{"compound": "Hf19N18", "space_group": "R-3", "system": "wavelength: 633, thickness: 10", "method": "r2SCAN", "CIE b*": 9, "CIE 1976 a,b chroma": 9, "flat-surface absorptance averaged over the solar spectrum [%]": 22, "daylight transmittance at a film thickness of 10 nm [%]": 42, "width of the hyperbolic energy window [eV]": 0.00, "polarised reflectance contrast ΔR at 633 nm [points]": 0}
{"compound": "CsCuAl2Te4", "space_group": "Ama2", "method": "r2SCAN+rVV10", "magnetic moment [μB per atom]": 0.00}
{"compound": "Ba₄NaGe₂ON₅", "space_group": "P-1", "system": "(111)-oriented surface", "method": "r2SCAN", "surface energy γ [J/m²]": 0.52}
{"compound": "BeMn₂Dy₂B₇", "space_group": "Pmc2₁", "method": "r2SCAN", "shear modulus μ [GPa]": 182, "Young's modulus [GPa]": 409}